DFT results

formula, symmetry, case, method, remark, result
reaction Ru(cymene)(chd)* → Ru(chd)* + cymene* on Ru(10-15) precovered with 5.9 CO per nm², -, "1.69 nm² cell, chd: 1,3-cyclohexadiene, cymene: p-cymene", harmonic transition-state theory on r²SCAN+rVV10//rev-vdW-DF2, "the same calculation in rev-vdW-DF2 missed its lab check on clean surfaces' barriers; the barrier may be too high, as the path starts above the reactants' lowest state; any barrier to entering the layer is left out; only an estimate, as no saddle converged; may be too fast, as any rise to the separated fragments isn't counted", "log10 of the reactive sticking coefficient at 300 °C, neglecting site blocking by the layer 0.0"
regular O atom (as a self-trapping site) near the interface of amorphous Al2O3 on amorphous InGa3Zn2O8, -, "site with 1 Al and 1 Ga neighbors in amorphous InGa3Zn2O8, 0.1 Å away from interface 1", TASK, one site in one model; shallow levels aren't counted, stable charge state q for any EF in the a-InGa3Zn2O8 gap 0.00 e
protonolysis reaction Sc(OH)Cl2(g) + H2O(g) → Sc(OH)2Cl(g) + HCl(g), -, -, collision-limit rate theory on PW6B95-D3(BJ)//ωB97X-D3(BJ), "the same calculation in ωB97M-V missed its lab check on rates; no saddle was found, and the real rate may be far lower; the pair may be trapped as a complex", "log10 rate constant (upper bound, cm3 molecule-1 s-1, 100 °C, high-P limit) -14.5; log10 rate constant (upper bound, cm3 molecule-1 s-1, 200 °C, high-P limit) -13.3; log10 rate constant (upper bound, cm3 molecule-1 s-1, 300 °C, high-P limit) -12.5; log10 rate constant (upper bound, cm3 molecule-1 s-1, 400 °C, high-P limit) -11.9"
Pca2_1 Hf0.5Zr0.5O2 (001) slab in vacuum (6 cation layers), -, "P along c, Hf and Zr in alternate planes, 1×2 periodicity, 2 OH⁻ on the positive polar surface and 2 H⁺ on the negative polar surface, doping 2 In_Hf and 1 V_O per 53 Å², dopant sites in the central layers", r²SCAN on r²SCAN+rVV10 geometries, not checked against measurements; includes a rearrangement of a face; sensitive to the arrangement of H; its sign can depend on which middle layer the dopants took, change in vacuum-level offset upon doping (positive-polarization face minus negative-polarization face) -1.26 eV
amorphous ternary oxide containing gallium and zinc in a mole ratio of 2 to 1, -, "O atom (neighbours Ga at 1.84 Å (which has 4 O), Ga at 1.84 Å (5 O), Zn at 2.05 Å (4 O)), defect-free, melt-quenched sample 5, broadened by 1 eV, energy scale aligned to the experimental peak of ZnO", r²SCAN with half a core hole, not checked against measurements; a learned potential made the glass, maximum cross-section σ_max of the 1st of 2 O K-edge absorption peaks 0.97 Mb; O K-edge absorption cross section at the 2nd of 2 peaks 1.12 Mb
amorphous HfO2 on amorphous InGaZn4O7, -, Hf atom (bonded to 5 O at 1.98 to 2.05 Å; 2.9 Å from the defect's centre; 1.2 Å into the amorphous HfO2 from the interface) at an O vacancy with added 2 H (charge +4; 1.0 Å into the amorphous InGaZn4O7 from the interface) in a stack, r²SCAN ΔSCF on HSE06 geometries, atoms' shifts narrowly missed their lab check; one small model of the interface; includes a wider rearrangement of the stack; the passivant doesn't stay bonded at the defect; the frozen core made Hf's shifts 21% too large in test molecules, ΔEB(Hf 4f) relative to the same atom in the defect-free system 0.15 eV
4H-carborundum, #186, "magnesium–sulfur complex (MgSi–SC), 4H polytype, charge +1, C3v symmetry, atom: the defect's Mg, with 4 C and 1 S as neighbours", r²SCAN, a nearby empty level may soften the modes too much, largest eigenvalue of the on-site force-constant matrix (all other atoms held fixed) 16.9 eV/Å²; middle eigenvalue of the on-site force-constant matrix with all other atoms held fixed 13.6 eV/Å²; on-site force constant along the softest direction (all other atoms fixed) 10.0 eV/Å²
hafnium zirconate, #7, "aluminum–yttrium complex (AlHf–YHf), polar orthorhombic phase, Hf and Zr in alternate (001) planes, charge -1, spin 1/2, about C1 symmetry, nucleus: Zr with 7 O at 2.02 to 2.33 Å, 2.33 Å from the atom with the most spin", HSE, this charge is never the stable one; the isotropic part lacks core polarization, "b(⁹¹Zr) (axial hf coupling, A∥ = a + 2b) -0.28 MHz"
rutile GeO2, P42/mnm, "Rh on Ge's site, charge +1, spin 1, about D2h symmetry, nucleus: Ge with 6 O at 1.85 to 1.90 Å, 3.47 Å from the atom with the most spin, mean of 4 alike", HSE, -, nuclear quadrupole coupling constant CQ of ⁷³Ge 15.8 MHz; η_EFG 0.32; Voronoi spin population of the atom 0.000 electrons; atomic s spin population ρs (PAW sphere) -0.001 electrons; PAW-sphere p spin population of the atom -0.001 electrons; atomic d spin population ρd (PAW sphere) 0.001 electrons
surface reaction MoO2Br2* → MoO2Br* + Br* on silicon-terminated tetragonal MoSi2(112) precovered with 6.5 CH3/nm², -, periodic surface cell of 1.24 square nanometres, RPBE//rev-vdW-DF2, "the surface itself rearranges; the layer rearranges into a higher form than its reference, and a lower one may exist; it may split as it lands; the layer has a lower arrangement that the search missed; the saddle has no imaginary mode on a rigid slab; may include a further rebuilding of the surface; the reactant is unbound in this method, so this means little", forward activation barrier from the adsorbed reactant 0.41 eV
wurtzite GaN, P63mc, "B on Ga's site, charge +1, C3v symmetry, local vibrational mode: the highest of 6, 2-fold degenerate", r²SCAN, -, ¹¹B→¹⁰B isotope shift of the harmonic frequency for the defect's B atom 30.0 1/cm
clean InAs (110) facet, -, "reaction Te (adatom) + As (top layer) → Te (top layer) + As (adatom) (incorporation of an adatom), 1.57 nm² simulation cell", r²SCAN+rVV10, -, Bader atomic charge of the Te adatom -0.34 e; net Bader charge of the top-layer Te atom -0.62 e